Computed values

[harmonic transition-state theory on optB88-vdW//rev-vdW-DF2] bond scission in CHNH* giving CH* and NH* on C49-TiSi₂(021) terminated by Si atoms (lattice constants a < c < b) (remark: the same calculation in rev-vdW-DF2 missed its lab check on barriers): log10 of the forward rate constant in s⁻¹ (200 °C) = 6.9, log10 of the forward rate constant in s⁻¹ (300 °C) = 8.0, log10 of the forward rate constant in s⁻¹ (400 °C) = 8.7, log10 of the backward rate constant in s⁻¹ (300 °C, per site at unit coverages) = -3.5